Simulation summary

We ran PBEsol on HSE06 geometries on the C_O–Ta_Hf center in monoclinic hafnium oxide (space group #14) (charge -2, spin 1/2, on the O site with 4 Hf at a mean 2.20 Å, about C1 symmetry, nucleus: Hf with 7 O at 2.05 to 2.26 Å, 3.43 Å from the atom with the most spin) (remark: hardly checked against measurements for such a metal; the isotropic part lacks core polarization) and found that its ¹⁷⁷Hf Fermi contact hyperfine interaction is 17.3 MHz and its dipolar ¹⁷⁷Hf hyperfine coupling constant T (A∥ = a_iso + 2T) is 0.33 MHz.